| crystal | space group | method | net magnetization [Bohr magnetons per atom] |
|---|---|---|---|
| NiPt6Zn | P4/mmm, #123 | DFT (r2SCAN) | 0.0 |
| In5S8 | F-43m, #216 | DFT (r2SCAN) | 0.1 |
| Mn3CP | Cmcm, #63 | DFT (r2SCAN) | 0.0 |
| La3GaAl3 | C2/m, #12 | DFT (r2SCAN) | 0.2 |
| RbU2O6 | Imma, #74 | r2SCAN+U | 0.0 |
| Sc5O2 | C2/c, #15 | DFT (r2SCAN) | 0.0 |
| CeTe2S | Cmcm, #63 | r2SCAN+rVV10 | 0.0 |
| sodium uranate(V) | R3c, #161 | r2SCAN+U | 0.0 |
| Sr2MnPt4Sn3 | P-4m2 | DFT (r2SCAN) | 0.0 |
| Rb2NaPuBr6 | P21/c, #14 | r2SCAN+rVV10 | 0.5 |
| orthorhombic iridium hexafluoride | - | r2SCAN+rVV10 | 0.0 |
| Sc6MgMn2 | Immm, #71 | DFT (r2SCAN) | 0.0 |
| Li3Ce2ScSe6 | C2/m, #12 | DFT (r2SCAN) | 0.0 |
| Eu2Y3S6 | C2/m | DFT (r2SCAN) | 0.0 |
| Ag3HfBr8 | C222, #21 | r2SCAN+rVV10 | 0.0 |
| Rb2MgNiF6 | P4/mmm, #123 | r2SCAN+U | 0.0 |